Q: What does r2SCAN meta-GGA give for the Zr2Ti2NbN5 (010) surface in Immm (4.4 Å thick layer) (remark: doubtful: it includes the strain energy of another functional's geometry)?
A: The surface energy is 1.39 J/m².

Task: estimate the HSE06 hybrid DFT result for the Ge3Si (11-20) surface in P3m1 (H-terminated 11.9 Å slab).
Answer: ionization potential 4.79 eV

In experiments on Na2Te (Fm-3m), the density is 2.9 g/cm³.
Q: What does GGA-PBE give for Na2Te in I4/mmm?
A: The density is 2.921 g/cm³, the mean distance to the nearest neighbour is 3.176 Å and the mean distance from Na to its 4 nearest neighbours is 3.176 Å.

Task: estimate the BLYP result for a (001) film of TaC (about 11 Å thick, with Ti for the outermost Ta).
Answer: work function 3.66 eV

Q: What does RPBE give for the (100) surface of Pt2GeSi in Pmn21 (7.3 Å film) (remark: doubtful)?
A: The density of states within about 0.2 eV of the Fermi level is 0.407 states/eV per atom.

Q: What does GGA-PBEsol give for a Sb atom occupying a Sn lattice site (site 2 of 2) in SnC in P63mc (sublattice concentration 1/16)?
A: The lattice constant a is 3.563 Å, the lattice constant c is 11.63 Å, the mean distance from the doped site to its 4 nearest neighbours is 2.166 Å and the change in volume per atom is 0.509 %.

Q: What does r2SCAN meta-GGA give for Ga substituting for Al (site 2 of 2) in Zn3Al2SnO8 in Cm (1 in 4)?
A: The lattice constant a is 17.18 Å, the lattice constant b is 3.200 Å, the lattice constant c is 5.539 Å, the mean distance from the doped site to its 5 nearest neighbours is 1.928 Å and the change in volume per atom is 1.151 %.

Task: estimate the r2SCAN meta-GGA result for a Sb atom occupying a Si lattice site in chalcopyrite ZnSiAs2 in I-42d (sublattice concentration 1/8).
Answer: substitution energy 1.64 eV

Task: estimate the GGA-PBE result for a Sn atom occupying a Bi lattice site in Li2NbBiO6 in R3 (sublattice concentration 1/4) (remark: doubtful: it includes the strain energy of another functional's geometry).
Answer: substitution energy -0.64 eV

Q: What does GGA-PBEsol give for GaInO3 in R32?
A: The density is 6.907 g/cm³, the mean distance to the nearest neighbour is 2.029 Å, the lattice constant a is 5.280 Å, the lattice constant c is 13.90 Å and the mean distance from In to its 6 nearest neighbours is 2.182 Å.

Q: What does GGA-PBEsol give for Na3LiNb4O12 in R3?
A: The energy of formation is -2.61 eV per atom.

When TiO2 (TiO2 (B), C2/m) is measured, the band gap is 3.0 eV (n-type).
Q: What does HSE06 hybrid DFT give for the TiO2-B (100) surface (5.8 Å thick layer)?
A: The calculated band gap is 5.11 eV.